{"formula": "initially clean Ge(100)-p(2×2) with buckled dimers after adsorption of 1.6 H atoms per nm²", "case": "1.28 nm² cell", "xc": "r²SCAN+rVV10", "remark": "from a provisional projection", "pre-modification mean ICOHP of the Ge-Ge back bonds that survive, at surface Ge that becomes bonded to 1 added H [eV]": -4.86, "mean ICOHP of the intact Ge–Ge back bonds after modification, for surface Ge bonded to 1 added H [eV]": -5.01}